Computed values

With r²SCAN with HSE06 band edges, we obtain for N_{O} in PtMgLa2O6 (space group P21/c, #14) (site 4e at 0.26 0.71 0.04, in the growth that favours it most) a ΔEf(q = 0) with the Fermi energy at the VBM of 3.82 eV and a ΔEf(q = -1) with the Fermi energy at the VBM of 5.57 eV.

With r²SCAN, we obtain for a (010)-oriented MoTbO4F surface (space group P21/c, #14) (top layer O, then O, from the bulk band edges) (remark: 4f levels left out) an ionization potential of 9.16 eV.

With r²SCAN, we obtain for a (011)-oriented Ag2La surface (space group Imma, #74) (top layer Ag, then LaAg) a workfunction of 3.41 eV.

With r²SCAN with HSE06 band edges, we obtain for Sn vacancy in Ba6SnNb4O18 (space group R-3m) (in the growth that favours it most) a formation energy with the Fermi level at midgap of 0.52 eV.

Calculations on C6H6N4Ni (space group Pbcn, #60) with HSE yield a calculated monolayer bandgap Eg of 4.34 eV.

Calculations on a (110)-oriented Zn3Ca5 surface (space group I4/mcm, #140) (top layer half a plane of Ca2Zn2, then 2 Ca) with r²SCAN yield a perpendicular relaxation of the outermost zinc atoms away from the slab's central plane of -0.42 angstrom and a perpendicular relaxation of the outermost calcium atoms away from the slab's central plane of 0.09 angstrom.

Calculations on a (101)-oriented GeSi3 surface (space group P-4m2, #115) (top layer 2 Si, then GeSi, from the bulk band edges) with r²SCAN yield an electron affinity (EA) of 4.31 eV.

Calculations on Si on Al's site in α-Al2O3 (space group R-3c) with HSE yield a magnetic moment (q = +1) of 0 μB and a magnetic moment (q = -1) of 0 μB.

With r²SCAN, we obtain for Heusler SnMnPd2 a Fermi-level density of states g(EF) in the presence of SOC of 0.38 per eV per atom.

Calculations on a (10-11)-oriented Sn3Zr5P surface (space group P63/mcm, #193) (top layer half a plane of Zr2P, then ZrSn) with r²SCAN yield a perpendicular relaxation of the outermost zirconium atoms away from the slab's central plane of -0.32 angstrom and a perpendicular relaxation of the outermost phosphorus atoms away from the slab's central plane of 0.33 angstrom.

With HSE, we obtain for N_{O} in orthorhombic ZrSrO3 (space group Pnma, #62) (site 8d at 0.21 0.54 0.71) (remark: further charges may be stable) an ε(+3/+2) − Ev of 1.51 eV, an Ec − ε(+3/+2) of 3.80 eV, an ε(+2/0) − Ev of 1.96 eV, an Ec − ε(+2/0) of 3.35 eV, an ε(0/-1) − Ev of 2.11 eV and an Ec − ε(0/-1) of 3.20 eV.

Calculations on Ba on Hf's site next to In on Hf's site in monoclinic HfO2 (space group P21/c) with r²SCAN (remark: the host may rearrange around Ba_Hf–In_Hf(-1)) yield an ε(-1/-3) − Ev of 1.27 eV.

Calculations on V_{P} in Sn2Ag3Ge3P6 (space group I-43m, #217) (in the growth that favours it most) with r²SCAN with HSE06 band edges yield a formation energy with the Fermi level at midgap of 1.26 eV.

With r²SCAN+rVV10 with HSE06 band edges, we obtain for V_{F} in NbSnF7 (space group P21/m, #11) (site 2e at 0.38 0.25 0.42) (remark: By its imaginary polar vibration the perfect crystal would distort at 0 K, and these numbers are for the undistorted form) a number of unpaired electrons per defect of charge +1 of 0.00, a number of unpaired electrons per defect of charge 0 of 1 and a number of unpaired electrons per defect of charge -1 of 0.00.

Calculations on a (001)-oriented Tl3SbS4 surface (space group P-1, #2) (top layer Tl, then S, from the bulk band edges) with r²SCAN+rVV10 yield an ionization potential of 5.12 eV.

With r²SCAN on a learned potential's paths, we obtain for Cu vacancy (V_{Cu}) diffusion in Cu3AsS4 (space group Pmn21, #31) (ion charge: 1, path: the easiest that leads in all three directions) a migration barrier Em for 3D percolation of 0.86 eV.

Calculations on a neutral O vacancy in MgV2O4 (space group I41/a) (O-rich) with r²SCAN+U yield a change in total magnetic moment of 0.0 μB.

Calculations on a (001)-oriented Cd2TeSe surface (space group P-4m2, #115) (top layer half a plane of Cd, then Se, from the bulk band edges) with HSE yield an electron affinity (EA) of 4.38 eV.

With r²SCAN, we obtain for the (30-1) surface of PrHo3S6 (space group P21/m) (ending in S over 2 S, from the bulk band edges) (remark: 4f levels left out) an electron affinity (EA) of 5.01 eV.

With r²SCAN+rVV10 with HSE06 band edges, we obtain for H_{i} in chalcopyrite SnMgSb2 (in the growth that favours it most) (remark: further charges may be stable) a ΔEf(q = +1) with the Fermi energy at the VBM of 1.08 eV and a ΔEf(q = -1) with the Fermi energy at the VBM of 2.35 eV.

Calculations on V_{O} in SrBa3Sb2O9 (space group P-1, #2) (site 2i at 0.05 0.56 0.23) with HSE (remark: further charges may be stable) yield an ε(+2/0) − Ev of 2.91 eV and an Ec − ε(+2/0) of 2.22 eV.

With HSE, we obtain for B on C's site next to a vacancy of Si in 4H-SiC (space group P63mc) (remark: B_C–v_Si can rearrange into a lower defect; v_Si(-4) may not be converged; v_Si can rearrange into a lower defect) a complex binding energy (> 0 is attractive) for EF at the CBM of -0.33 eV.

Calculations on Ga2ZrF6 (space group C2/m) with r²SCAN+rVV10 yield an area-normalized exfoliation energy of 15.9 meV Å⁻², an E_exfol/atom of 47 meV/atom, a monolayer ionization potential of 6.62 eV, a monolayer electron affinity χ of 2.23 eV and a single-layer thickness (outermost atoms, center to center) of 5.00 angstrom.

Calculations on a (110)-oriented CdPb6TeO10 surface (space group C2221, #20) (top layer Pb, then half a plane of Pb2O2 and O, from the bulk band edges) with HSE yield an electron affinity (EA) of 2.48 eV.